Calculated properties

Crystal & Symmetry & System & Method & dNN(Co–O) at q = +1 [angstrom] & Displacement of Co from the lattice site in charge state +1 [angstrom] & dNN(Co–O) at q = 0 [angstrom] & Displacement of Co from the lattice site in charge state 0 [angstrom] & dNN(Co–O) at q = -1 [angstrom] & Displacement of Co from the lattice site in charge state -1 [angstrom] \\
\hline
HZO (HfZrO4) & P-1 & Co_Zr defect, ordered phase of the alloy & HSE & 1.73 & 0.40 & 1.94 & 0.11 & 1.90 & 0.16 \\